Computed values

MnCrVGe in F-43m, -3.6% uniaxial strain along [110], other dimensions held / WC (remark: doubtful: differences from other cells or methods may come from unequal k-meshes, smearings or other settings) / net magnetic moment μ: 0.42 Bohr magnetons per atom
Sr2AgO2I in R-3m / evGW@r²SCAN / calculated minimum vertical band gap: 5.187 eV
MoWNbSe6 in Cm / HSE06+D3(BJ) / average volume per atom: 19.1 Å3/atom
B6P5Sb in Cm / mTASK (remark: doubtful) / me*: 0.30 mₑ